Simulation summary

Within GGA-PBEsol, ZnAsInS4 in Imma (remark: doubtful) is found to have a hole mass (harmonic mean over directions) of 0.765 m_e.
cubic Ca2Si was studied in PET-OMAD-S (machine-learned potential), where its mean lattice thermal conductivity at 300 K equals 7.008 W/(m K) and its mean lattice thermal conductivity at 300 K with a single isotope of each element equals 7.147 W/(m K).
Hf4CoP in I422 was studied in GGA-PBEsol (remark: doubtful), where its resistivity from phonons at 300 K (in the basal plane) equals 156.9 μΩ cm, its resistivity from phonons at 300 K (along c) equals 117.1 μΩ cm, its electron-phonon coupling constant λ equals 0.913 and its electrons' mean free path at 300 K equals 1.405 nm.
BaSiF6 in R-3m (+3% [0001] uniaxial strain) was studied in HSE, where its calculated smallest direct gap equals 9.863 eV, its energy relative to the unstrained cell equals 3.339 meV/atom and its uniaxial stress, positive in tension equals 2.504 GPa.
BaPBiO6 in P312 was studied in HSE, where its mean electron mass equals 0.52 m_e.
Within SevenNet-l3i5 (machine-learned potential), W3Ge in Pm-3n is found to have a volume of 15.9 Å³/atom.
Au5Se in P-62m was studied in MS2 (remark: doubtful: it includes the strain energy of another functional's geometry), where its energy of formation equals 0.16 eV/atom.
AgNi2AlO4 in I-42m ((110) plane strained biaxially by +2.4%) was studied in SevenNet-l3i5 (machine-learned potential), where its energy relative to the unstrained cell equals 4.473 meV/atom and its mean in-plane stress, positive in tension equals 2.490 GPa.